Calculated properties

Calculations on YTiPtPd in F-43m (on the lattice of YScPtPd) with DFT (PBEsol) yield a density of states within about 0.2 eV of the Fermi energy of 1.207 states/eV per atom and an average electron speed at the Fermi level of 3.058 10⁵ m/s.
With TM, we obtain for C11b AlCr2 (+1.6% isotropic strain within the (110) plane) a density of states within about 0.2 eV of the Fermi energy of 0.833 states/eV per atom, an average electron speed at the Fermi level of 2.806 10⁵ m/s, a strain energy Es of 7.600 meV atom⁻¹ and an average in-plane normal stress (+ tensile, − compressive) of 6.025 GPa.
With DFT-LDA, we obtain for A15 PtV3 (+0.8% isotropic strain within the (001) plane) a density of states within about 0.2 eV of the Fermi energy of 1.410 states/eV per atom, a strain energy Es of 2.498 meV atom⁻¹ and an average in-plane normal stress (+ tensile, − compressive) of 3.803 GPa.
With rVV10+SOC, we obtain for InPd2Mn in Fm-3m, #225 (at 10 GPa) a density of states within about 0.2 eV of the Fermi energy of 0.485 states/eV per atom, a highest spin moment of any atom of 3.710 μB and a maximum absolute local orbital moment of 0.014 μB. When InPd2Mn (cubic, Fm-3m) at ambient pressure is measured, the ordered moment is 4.3 μB (for Mn, 4.2 K).
Calculations on AlZn2MgCa in I-4m2, #119 (-1.5% isotropic strain within the (001) plane) with DFT-LDA yield a density of states within about 0.2 eV of the Fermi energy of 0.509 states/eV per atom.
With DFT-LDA, we obtain for B2 GaCo (at 9 GPa) a density of states within about 0.2 eV of the Fermi energy of 0.648 states/eV per atom and an average electron speed at the Fermi level of 2.836 10⁵ m/s.
With LDA (VWN), we obtain for HfMnAu4 in C2/m a density of states within about 0.2 eV of the Fermi energy of 0.394 states/eV per atom, a spin polarization P close to the Fermi level of 25.52 % and a highest spin moment of any atom of 3.978 μB.
With hybrid DFT (HSE06), we obtain for PtRhWV in Pmmm, #47 a density of states within about 0.2 eV of the Fermi energy of 0.388 states/eV per atom, an average electron speed at the Fermi level of 7.350 10⁵ m/s, a G_VRH of 171.4 GPa, a Young's modulus (Voigt–Reuss–Hill average) of 432.8 GPa, a Poisson's ratio (Hill) of 0.262 and a polycrystalline longitudinal sound velocity of 5.829 km/s.
Calculations on Ru3CoY2P4 in C222, #21 (+2% isotropic strain within the (001) plane) with hybrid DFT (HSE06) yield a density of states within about 0.2 eV of the Fermi energy of 0.244 states/eV per atom, a strain energy Es of 13.97 meV atom⁻¹ and an average in-plane normal stress (+ tensile, − compressive) of 7.222 GPa.
Calculations on CuSrSi in P-6m2, #187 (at the lattice parameters of SrGaSi) with OFR2 yield a density of states within about 0.2 eV of the Fermi energy of 0.610 states/eV per atom and an average electron speed at the Fermi level of 4.825 10⁵ m/s.
Calculations on Cu2Ca2AsSb in P-6m2, #187 (+2.4% biaxial (10-10) strain at constant perpendicular cell length) with DFT (PBEsol) yield a density of states within about 0.2 eV of the Fermi energy of 0.177 states/eV per atom, a strain energy Es of 10.28 meV atom⁻¹ and an average in-plane normal stress (+ tensile, − compressive) of 3.096 GPa.
Calculations on AlInMg5 in P4/mmm, #123 with optB86b-vdW (remark: doubtful: the k-mesh, or the interpolation on it, may be too coarse) yield a density of states within about 0.2 eV of the Fermi energy of 0.356 states/eV per atom.
Calculations on NbCo2Si2 in I4/mmm, #139 with hybrid DFT (HSE06) yield a density of states within about 0.2 eV of the Fermi energy of 0.329 states/eV per atom.
With DFT (PBEsol), we obtain for PbInCuTe3Se in P1, #1 (at the lattice parameters of CuInSnTe3Se) a density of states within about 0.2 eV of the Fermi energy of 0.287 states/eV per atom.
Calculations on Co2C in Pnnm, #58 (-0.75% isotropic strain within the (001) plane) with LAK yield a density of states within about 0.2 eV of the Fermi energy of 0.930 states/eV per atom, a strain energy Es of 1.126 meV atom⁻¹ and an average in-plane normal stress (+ tensile, − compressive) of -3.195 GPa.
Calculations on La2CoRh2Ni in C2/m (+1.6% uniaxial strain along [010]) with TM yield a density of states within about 0.2 eV of the Fermi energy of 0.768 states/eV per atom.
With r2SCAN+rVV10, we obtain for CuNiAgTa in I-4m2, #119 a density of states within about 0.2 eV of the Fermi energy of 0.926 states/eV per atom and an average electron speed at the Fermi level of 2.033 10⁵ m/s.
Calculations on IrNb7 in I4/mmm, #139 with DFT-LDA yield a density of states within about 0.2 eV of the Fermi energy of 0.693 states/eV per atom.
Calculations on InHfSc2C in P4/mmm, #123 (under uniaxial strain of +0.5% in the [110] direction) with TASK yield a density of states within about 0.2 eV of the Fermi energy of 0.359 states/eV per atom.
With hybrid DFT (HSE06), we obtain for Rh3MgB in Amm2, #38 a density of states within about 0.2 eV of the Fermi energy of 0.544 states/eV per atom.
With HISS, we obtain for AuCuPb2O4 in P4/mmm, #123 a density of states within about 0.2 eV of the Fermi energy of 0.214 states/eV per atom.
Calculations on Al3CuSc2 in Cm, #8 with hybrid DFT (HSE06) yield a density of states within about 0.2 eV of the Fermi energy of 0.554 states/eV per atom, a G_VRH of 63.24 GPa, a Young's modulus (Voigt–Reuss–Hill average) of 153.0 GPa, a Poisson's ratio (Hill) of 0.209, a polycrystalline longitudinal sound velocity of 6.870 km/s and a shear sound speed (polycrystalline) of 4.165 km/s.
With DFT-LDA, we obtain for HfZr2Cu in P4/mmm a density of states within about 0.2 eV of the Fermi energy of 0.765 states/eV per atom, an average electron speed at the Fermi level of 3.031 10⁵ m/s, a G_VRH of 49.83 GPa, a Young's modulus (Voigt–Reuss–Hill average) of 131.9 GPa, an elastic modulus C11 of 195.2 GPa and an elastic modulus C12 of 71.94 GPa.
With DFT (r2SCAN), we obtain for Cu3Au-type Ni3Mn (under uniaxial strain of -1% in the [001] direction) a density of states within about 0.2 eV of the Fermi energy of 0.482 states/eV per atom, an average electron speed at the Fermi level of 4.687 10⁵ m/s, a spin polarization P close to the Fermi level of -24.21 %, a highest spin moment of any atom of 3.615 μB, a strain energy Es of 0.588 meV atom⁻¹ and a longitudinal stress in uniaxial tension (+) or compression (−) of -1.654 GPa. In the lab, unstrained Ni3Mn (Pm-3m) shows an ordered moment of 3.2 μB (for Mn, ordered alloy).